Within optB88-vdW//rev-vdW-DF2, HCO on Ir(100) (remark: the same calculation in rev-vdW-DF2 missed its lab check) is found to have a formation energy taking CH₄(g), H₂O(g) and H₂(g) as reference states of 0.74 eV.

CH₂C(O)CHCCH on Al-terminated NiAl(100) was studied in rev-vdW-DF2 (remark: this method missed its lab check), where its formation energy taking CH₄(g), H₂O(g) and H₂(g) as reference states equals 3.25 eV.

Within rev-vdW-DF2, SiH3SiH2 adsorbed on Si-terminated CoSi2(111) precovered with 1.8 PF3 per nm² (1.12 nm² cell) (remark: this method missed its lab check on clean surfaces; an adsorbed state may be short-lived) is found to have a ΔE_form (ref. SiH₄(g) and H₂(g)) of -0.87 eV.

SiH₂CH₃ at Si-terminated MoSi₂(112) (tetragonal polymorph) precovered by 4.0 N(CH₃)₂ per nm² (A = 1.24 nm²) was studied in RPBE//rev-vdW-DF2 (remark: the same calculation in rev-vdW-DF2 missed its lab check on clean surfaces), where its formation energy taking CH₄(g), SiH₄(g) and H₂(g) as reference states equals 1.07 eV and its ΔΔE_ads vs. clean surface (positive = weaker binding) equals 1.23 eV.

CH3C adsorbed on Al-terminated D023-ZrAl3(110) was studied in rev-vdW-DF2 (remark: this method missed its lab check), where its ΔE_form (ref. CH₄(g) and H₂(g)) equals 1.97 eV.

Within optB88-vdW//rev-vdW-DF2, C₂H₅/Rh(111) with 1.9 EtCp nm⁻² preadsorbed (A = 1.57 nm²) (remark: the same calculation in rev-vdW-DF2 missed its lab check on clean surfaces) is found to have a ΔE_form (ref. CH₄(g) and H₂(g)) of 0.97 eV.

Within HSE06, a Ge vacancy near the interface of SiO2 on Si0.75Ge0.25(001) strained to Si (4.7 Å into the Si0.75Ge0.25 from interface 2, at a site bonded to 1 Ge + 3 Si, Fermi level at the VBM of Si0.75Ge0.25, against Ge) (remark: one site in one model; the defect moves or rebonds away from this site; not converged with the cell's size; not checked against measurements) is found to have an E_f (q = -1) of 3.92 eV.

interstitial Ga near the interface of amorphous Al2O3 on amorphous InGa3Zn2O8 (6.8 Å into the amorphous InGa3Zn2O8 from interface 1, bonded to 4 O at charge +3, bonded to 1 In + 3 O at charge +1, Fermi level at the VBM of amorphous InGa3Zn2O8, against α-Ga) was studied in HISS (remark: one site in one model; includes a wider rearrangement of the stack; a hybrid's energy for a metal is a doubtful reference; not checked against measurements), where its E_f (q = +2) equals -5.67 eV.

CH₃O* on F-precovered Mo(321), 10.8 F nm⁻² (A = 1.11 nm²) was studied in RPBE//rev-vdW-DF2 (remark: the same calculation in rev-vdW-DF2 missed its lab check on clean surfaces), where its formation energy taking CH₄(g), H₂O(g) and H₂(g) as reference states equals 1.08 eV and its ΔΔE_ads vs. clean surface (positive = weaker binding) equals 1.25 eV.

CH3CHI adsorbed on Ru(0001) precovered with 4.9 I per nm² (1.02 nm² cell) was studied in rev-vdW-DF2 (remark: this method missed its lab check on clean surfaces), where its formation energy taking CH₄(g), HI(g) and H₂(g) as reference states equals 1.23 eV and its ΔΔE_ads vs. clean surface (positive = weaker binding) equals -0.65 eV.

Within optB88-vdW//rev-vdW-DF2, atomic H adsorbed on Al-terminated RuAl(100) precovered with 2.5 Me-amd per nm² (1.61 nm² cell, Me-amd: N,N'-dimethylacetamidinate) (remark: the same calculation in rev-vdW-DF2 missed its lab check on clean surfaces) is found to have a formation energy referenced to gas-phase H₂ of -0.45 eV.

O_i defect in amorphous In-Ga-Zn oxide, cation ratio In:Ga:Zn = 4:1:1 (site hosting a peroxide (O–O) dimer at q = 0, O neighbours In at 2.15, 2.37 Å and O neighbours In at 2.15, 2.28, 2.38 Å, n-type limit with EF at the CBM, O chemical potential from ½O₂) was studied in HSE06 (remark: a learned potential made the glass; not checked against measurements, and a related check on crystals missed; a single hole may be bound too weakly; one site in one model; includes a lasting rearrangement of the glass), where its E_f (q = -1) equals 0.31 eV.

SiHCl adsorbed on Co/Si-terminated CoSi(100) precovered with 13.7 Si per nm² (1.17 nm² cell) was studied in RPBE//rev-vdW-DF2 (remark: the same calculation in rev-vdW-DF2 missed its lab check on clean surfaces), where its formation energy taking SiH₄(g), HCl(g) and H₂(g) as reference states equals -0.77 eV and its ΔΔE_ads vs. clean surface (positive = weaker binding) equals 0.29 eV.

a near-interfacial O_i defect in the SiO₂-on-4H-SiC(112̄0) structure (d = 1.0 Å into a-SiO₂ (interface 2), coordination 2 Si for charge +2 and 2 Si for charge -2, Fermi level at the 4H-SiC valence-band maximum, μ from O₂ molecules) was studied in HSE06 (remark: one site in one model; includes a wider rearrangement of the stack; the defect moves or rebonds away from this site; its depth differs with its charge; not checked against measurements), where its E_f (q = +2) equals -4.86 eV and its E_f (q = +1) equals -2.92 eV.

O interstitial in amorphous Ga-Zn-O (Ga:Zn = 2:1) (at a site where it rests at charge 0 as a peroxide ion, with O bonded to Ga at 1.96 Å, Zn at 2.02 Å, and O bonded to Zn at 1.98 Å, Ga at 1.98 Å, Fermi level at the conduction band minimum, against ½O2) was studied in HISS (remark: a learned potential made the glass; not checked against measurements, and a related check on crystals missed; one site in one model; includes a lasting rearrangement of the glass), where its E_f (q = -2) equals -2.91 eV.

an O vacancy in amorphous In-Ga-Zn oxide (In:Ga:Zn = 1:2:1) (mean over 4 sites with 2 Ga + 1 Zn around the O site, Fermi level at the conduction band minimum, against ½O2) was studied in HSE06 (remark: a learned potential made the glass; not checked against measurements), where its E_f (q = +2) equals 4.01 eV.